Computed values

According to HSE06, IrAsTe (space group P21/c) (remark: doubtful: it includes the strain energy of another functional's geometry) has a ΔH_f of -0.64 eV atom⁻¹.
At the r2SCAN+D4 level, tetragonal Ag3Hg2In3Te8 (space group P-4, tetragonal) shows a ΔH_f of -0.31 eV atom⁻¹.
According to r2SCAN, Sc3NiZn2 (space group P4/mmm) has a ΔH_f of -0.44 eV atom⁻¹.
At the PBEsol level, monoclinic Hg3Mg6S2Se4Te3 (space group Cm, monoclinic) shows a ΔH_f of -0.82 eV atom⁻¹.
According to r2SCAN, rhombohedral Au3Pd3Sc (space group R-3, rhombohedral) has a ΔH_f of -0.51 eV atom⁻¹.
According to PET-MAD-S 1.6+D3(BJ) (machine-learned potential), an atomically thin sheet of Bi2SSb2SeTe4 has a ΔH_f of -0.23 eV atom⁻¹.
According to BEEF-vdW, tetragonal Mg14ScY (space group P4/mmm, tetragonal) has a ΔH_f of -0.02 eV atom⁻¹.
At the WC level, orthorhombic BiO8Sc2W (space group Cmmm, orthorhombic) (remark: doubtful: it includes the strain energy of another functional's geometry) shows a ΔH_f of -2.51 eV atom⁻¹.
According to HSE06, cubic HfRuSb (space group F-43m, cubic) (remark: doubtful: it includes the strain energy of another functional's geometry) has a ΔH_f of -0.68 eV atom⁻¹.
According to MACE-MPA-0 (machine-learned potential), MnFe2Pd3Ni3 (space group R32) has a ΔH_f of 0.01 eV atom⁻¹.
According to BEEF-vdW, orthorhombic Au8In2PbSb4Sn (space group Cmmm, orthorhombic) (remark: doubtful: it includes the strain energy of another functional's geometry) has a ΔH_f of -0.04 eV atom⁻¹.
According to LDA, tetragonal As4CdSi2Zn (space group I-4, tetragonal) has a ΔH_f of -0.10 eV atom⁻¹.